Simulation summary

In4Ga2As3Sb3 (Amm2), at 4.5 GPa; PBE+D4; mean atomic volume 23 Å3/atom
InGa2AlO6 (R3); SevenNet-0 (machine-learned potential); bulk modulus B 185 GPa
YGa2 (P6/mmm), -3% uniaxial strain along [0001]; PBEsol (remark: doubtful: two programs disagree under PBEsol); lowest zone-centre optic mode frequency (negative when imaginary) 48.45 cm-1
Hf1 Pt1 S2 Se2 (Imm2, No. 44); HSE06; computed band gap 1.0 eV